{"formula": "Mo2SSe2Te", "case": "neutral Se vacancy (site 1 of 2) in a sheet, 36-atom supercell", "xc": "HSE06", "remark": "doubtful", "electron affinity (EA) [eV]": 3.7}
{"formula": "Al4P2AsSb", "sg": "P3m1, no. 156", "case": "(11-20) face, 4.0 Å slab", "xc": "BEEF-vdW", "electron affinity (EA) [eV]": 3.9}